| formula | system | functional | remark | energy of the final state relative to the neutral dangling bond alone, H2 in the gas and an electron at the conduction edge of GaAs [eV] |
|---|---|---|---|---|
| an As dangling bond (backed by two Ga) near the interface of Al2O3 on As-terminated GaAs(001) | 0.7 Å into the GaAs from interface 1, the upper As-terminated (001) face of GaAs against Al2O3, total charge -1, reaction: As-H + H in a bond of the channel → bare As + H2 | HSE06 | one path at one site in one model; the bonds that change differ from those named; the H2 is bound to the site; an end point may not be fully relaxed; the path dips below its end; not checked against measurements | -0.47 |